DFT results

r2SCAN+rVV10 gives the rhombohedral Bi<sub>2</sub>Te<sub>2</sub>Se(0001)/trigonal Si<sub>3</sub>N<sub>4</sub>(10-10) interface a work of separation W<sub>sep</sub> of 0.736 J/m^2, a shortest interatomic distance across the interface of 2.17 angstrom and an interface dipole (ID) of -0.178 eV.
r2SCAN+rVV10 predicts that Fm-3m SrTe(100) on Pm-3m BaZrO3(100) has a work of separation W<sub>sep</sub> of 0.640 J/m^2, a shortest interatomic distance across the interface of 2.64 angstrom and an interface dipole (ID) of 0.995 eV.
r2SCAN+rVV10 gives the hexagonal BN(0001)/rhombohedral ZnPtF<sub>6</sub>(12-32) interface a work of separation W<sub>sep</sub> of 0.232 J/m^2, a shortest interatomic distance across the interface of 2.55 angstrom and an interface dipole (ID) of -0.760 eV.
r2SCAN+rVV10 gives the cubic HfC(100)/cubic ErAuSn(100) interface (remark: this method failed a lab check: work of separation) a work of separation W<sub>sep</sub> of 1.32 J/m^2.
DD-r2SCANH with spin-orbit coupling predicts that CuCdGaS<sub>3</sub> (#20) has a calculated electronic band gap of 2.00 eV.
r2SCAN+rVV10 predicts that Fm-3m Al(100) on P-1 Nb2Se9(001) has a shortest interatomic distance across the interface of 2.44 angstrom and an interface dipole (ID) of -0.386 eV.
r2SCAN+rVV10 gives the hexagonal Mo<sub>2</sub>GaC(0001)/cubic CoCr<sub>2</sub>O<sub>4</sub>(111) interface a shortest interatomic distance across the interface of 2.03 angstrom and an interface dipole (ID) of 0.326 eV.
r2SCAN+rVV10 predicts that Cmcm Hf3AlN(021) on Fm-3m TiN(100) has a work of separation W<sub>sep</sub> of 2.81 J/m^2, a shortest interatomic distance across the interface of 2.05 angstrom and a contact potential difference Φ(Hf<sub>3</sub>AlN) − Φ(TiN) of 1.45 eV.
r2SCAN+rVV10 gives Pnma GeS(100) on P63/mmc WSe2(0001) a work of separation W<sub>sep</sub> of 0.382 J/m^2, a shortest interatomic distance across the interface of 3.38 angstrom and an interface dipole (ID) of 0.0452 eV.
r2SCAN+rVV10 with HSE06 band edges gives fluorite ThO<sub>2</sub>(111) on a trigonal MgAl<sub>2</sub>C<sub>2</sub>(0001) substrate a valence-band edge of ThO<sub>2</sub> above that of MgAl<sub>2</sub>C<sub>2</sub> of -3.86 eV and a conduction-band edge of ThO<sub>2</sub> above that of MgAl<sub>2</sub>C<sub>2</sub> of -0.351 eV.
r2SCAN+rVV10 with HSE06 band edges gives F-43m GaP(110) on C2/m AlNbO4(20-1) a valence-band edge of GaP above that of AlNbO<sub>4</sub> of 2.11 eV and a conduction-band edge of GaP above that of AlNbO<sub>4</sub> of -0.793 eV.
r2SCAN+rVV10 predicts that monolayer GaSe on Pd(100) has a rigid work of separation of 1.26 J/m^2, an interlayer distance of 2.22 angstrom, a contact work function of 5.19 eV and a vacuum level change (sheet-covered minus bare surface) of -0.658 eV.
r2SCAN+rVV10 with HSE06 band edges predicts that rutile RuO<sub>2</sub>(110)/orthorhombic K<sub>2</sub>Se<sub>3</sub>(110) (remark: this method failed a lab check: a barrier's change between two metals on one substrate) has an electron Schottky barrier of 0.758 eV and a hole Schottky barrier of 0.726 eV.
r2SCAN+rVV10 gives YF<sub>3</sub>(111) covered by Sb(0001) (remark: this method failed a lab check: a work of adhesion's change between two substrates) a work of separation W<sub>sep</sub> of 0.270 J/m^2, a work of adhesion (lesser of the work of separation and twice the metal surface energy) of 0.273 J/m^2 and an equilibrium contact angle of 95.2 deg.
r2SCAN+rVV10 gives the hexagonal Mg(10-10)/monoclinic GeS<sub>2</sub>(001) interface a shortest interatomic distance across the interface of 2.41 angstrom and an interface dipole (ID) of -1.27 eV.
r2SCAN+rVV10 with HSE06 band edges gives zircon-type TaBO<sub>4</sub>(100) on a hexagonal MoTe<sub>2</sub>(0001) substrate a valence-band edge of TaBO<sub>4</sub> above that of MoTe<sub>2</sub> of -3.93 eV and a conduction-band edge of TaBO<sub>4</sub> above that of MoTe<sub>2</sub> of 0.150 eV.
r2SCAN+rVV10 gives the fcc Cu(111)/hexagonal CaIn<sub>2</sub>P<sub>2</sub>(0001) interface a shortest interatomic distance across the interface of 2.49 angstrom and an interface dipole (ID) of 0.0457 eV.
a dielectric-dependent hybrid with spin–orbit coupling gives the interface of KTaO<sub>3</sub> with BaTiO<sub>3</sub> grown on BaTiO<sub>3</sub>(001) (remark: this method failed a lab check: barrier for electrons) a conduction-band edge of BaTiO<sub>3</sub> above that of KTaO<sub>3</sub> of -0.168 eV.
r2SCAN+rVV10 gives the fcc Au(111)/rhombohedral Sb(0001) interface a work of separation W<sub>sep</sub> of 1.12 J/m^2, a shortest interatomic distance across the interface of 2.67 angstrom and a contact potential difference Φ(Au) − Φ(Sb) of 1.04 eV.
r2SCAN+rVV10 predicts that the δ-NbN(100)/tetragonal SnF<sub>4</sub>(001) interface has a shortest interatomic distance across the interface of 1.92 angstrom and an interface dipole (ID) of -4.04 eV.
r2SCAN+rVV10 with HSE06 band edges gives orthorhombic Ca<sub>2</sub>SnO<sub>4</sub>(101) on a cubic Rb<sub>2</sub>O(110) substrate a valence-band edge of Ca<sub>2</sub>SnO<sub>4</sub> above that of Rb<sub>2</sub>O of -2.09 eV and a conduction-band edge of Ca<sub>2</sub>SnO<sub>4</sub> above that of Rb<sub>2</sub>O of -0.366 eV.
r2SCAN+rVV10 predicts that ZrC(001) covered by Ag(111) has a work of separation W<sub>sep</sub> of 1.69 J/m^2, a work of adhesion (lesser of the work of separation and twice the metal surface energy) of 1.69 J/m^2, an equilibrium contact angle of 68.8 deg and an interfacial distance of 2.42 angstrom.
DFT (r2SCAN) predicts that the (100) surface plane of gadolinium orthogallate (GdGaO<sub>3</sub>) (#62) (remark: about 0.7 eV less on a face of like energy) has a semilocal IP of 6.95 eV and an electron affinity (semilocal DFT) of 2.30 eV.
r2SCAN+rVV10 gives the orthorhombic PtSi(011)/hexagonal Ru(0001) interface, coincidence cell 3 a work of separation W<sub>sep</sub> of 3.58 J/m^2, a shortest interatomic distance across the interface of 2.26 angstrom and a contact potential difference Φ(PtSi) − Φ(Ru) of -0.0247 eV.